Task: estimate the r²SCAN result for K2SnH6 (P-3m1) (remark: without LO-TO splitting).
Answer: highest optical phonon frequency at Γ 1604 cm⁻¹

Task: estimate the SevenNet-0 (machine-learned potential) result for ordered Sn0.25Ge0.375Si0.375 (Amm2).
Answer: mean atomic volume 24.9 Å^3/atom

Task: estimate the mBEEF result for Gd2Ni2GeSi (P-6m2) (remark: doubtful: it includes the strain energy of another functional's geometry).
Answer: enthalpy of formation -0.69 eV per atom

Q: What does r2SCAN+D3(BJ) give for LiCuHfBr6 (R3) (+0.75% shear deformation between [1-100] and [0001]) (remark: without LO-TO splitting)?
A: The highest optical phonon frequency at Γ is 253 cm⁻¹.

Q: What does PBEsol give for Pt2Pd2Cd (Immm)?
A: The B_0 is 204 GPa.

Q: What does r²SCAN give for Mg4SnSe2Te3 (R3m) (+2% biaxial strain in the (0001) plane)?
A: The lattice parameter a is 4.211 Å, the c-axis length is 50.57 Å, the theoretical density is 4.854 g/cm^3, the avg. NN distance r_NN is 2.931 Å, the shortest center-to-vertex distance in the Te coordination polyhedron is 2.958 Å and the d_max from Te to its first coordination shell is 3.151 Å.

Task: estimate the r²SCAN result for ordered Mg0.5Hg0.5ThN2 (Pmm2).
Answer: theoretical density 9.473 g/cm^3, avg. NN distance r_NN 2.288 Å, lattice parameter a 3.769 Å, unit cell dimension b 4.390 Å, c-axis length 7.891 Å and average of the 4 shortest interatomic distances from the Hg site 2.395 Å

Q: What does HISS give for MnPd5 (P-62m) (+2.25% shear deformation between [1-100] and [11-20]) (remark: not the ground state)?
A: The calculated bandgap energy is 0.00 eV.

Task: estimate the r²SCAN result for Rb2ZrCl2I4 (C2/m) (under biaxial strain of +0.5% in the (001) plane).
Answer: mean atomic volume 39.1 Å^3/atom

Task: estimate the HSE06 result for ScHfIr2 (Fm-3m).
Answer: calculated bandgap energy 0.00 eV

Task: estimate the DD-RSH-CAM result for K2NiF4-type barium orthostannate (under biaxial strain of -1.6% in the (001) plane).
Answer: calculated smallest direct gap 6.207 eV

Task: estimate the WC result for LaAgSeTe (R-3m).
Answer: calculated smallest direct gap 1.362 eV

Task: estimate the r2SCAN+D3(BJ) result for TaMoS3Te (P3m1) (+1% biaxial strain in the (0001) plane).
Answer: lattice parameter a 3.353 Å, c-axis length 12.74 Å, theoretical density 6.702 g/cm^3, avg. NN distance r_NN 2.499 Å, shortest center-to-vertex distance in the S coordination polyhedron 2.435 Å and d_max from S to its first coordination shell 2.449 Å

Task: estimate the r²SCAN result for In3BAl2Sb6 (Pmm2).
Answer: B_0 52 GPa

Task: estimate the MS2 result for ordered Hg0.5Zn0.5Se (I-42d) (remark: doubtful: it includes the strain energy of another functional's geometry).
Answer: enthalpy of formation -0.41 eV per atom

Task: estimate the r²SCAN result for Co4Ni (Immm) (biaxially strained by +2.4% in the (100) plane, cell otherwise fixed) (remark: without LO-TO splitting).
Answer: highest optical phonon frequency at Γ 230 cm⁻¹